DFT results

HSE06 run on SnPbS2 in P-1, substitutional Sb impurity at the Sn site (Sb_{Sn}), 1 in every 8 substituted finished: computed energy gap between occupied and unoccupied states = 0.000 eV
HSE06 run on In6P2As3Sb in Pmm2, substitutional S impurity at the As site (S_{As}) (site 1 of 2), 1 in every 6 substituted finished: computed energy gap between occupied and unoccupied states = 0.000 eV
HSE12s run on BiLi6KO6 in R-3m finished: computed energy gap between occupied and unoccupied states = 3.353 eV
r2SCAN run on CdO in R3m, substitutional Cu impurity at the Cd site (Cu_{Cd}) (site 2 of 3), 1 in every 21 substituted finished: computed energy gap between occupied and unoccupied states = 0.000 eV
LDA run on KCsAs2P in Fmmm, substitutional S impurity at the As site (S_{As}), 1 in every 12 substituted (remark: doubtful: the moment doesn't fit the electron count, so bands are partly filled on this k-mesh) finished: computed energy gap between occupied and unoccupied states = 0.000 eV
HSE06 run on VK3O8 in I-42m finished: computed energy gap between occupied and unoccupied states = 3.058 eV
r²SCAN+rVV10 run on GaCr3Zn2Se8 in R-3m, neutral Cr vacancy (V_{Cr}), supercell of 28 atoms (remark: not the ground state; doubtful: the moment doesn't fit the electron count, so bands are partly filled on this k-mesh) finished: computed energy gap between occupied and unoccupied states = 0.000 eV
LDA+U run on tetragonal TiSrO3 in I4/mcm, substitutional Si impurity at the O site (Si_{O}) (4-fold site), 1 in every 24 substituted finished: computed energy gap between occupied and unoccupied states = 0.351 eV